Calculated properties

Task: estimate the DFT-LDA result for perovskite BaSnO3 ((001) film at +3% biaxial strain, space group Fmmm, pseudocubic axes a ≤ b) (remark: the same calculation in r2SCAN+rVV10 missed its lab check; its symmetry isn't settled; the gap is narrow, which makes responses unsure; r2SCAN+rVV10 missed a lab check of how strain shifts anatase's soft mode).
Answer: soft-mode fraction of the ionic dielectric tensor component ε_ion,aa 0.34, fractional soft-mode contribution to ε_ion along b 0.37 and proportion of the ionic dielectric response along c arising from the soft phonon 0.44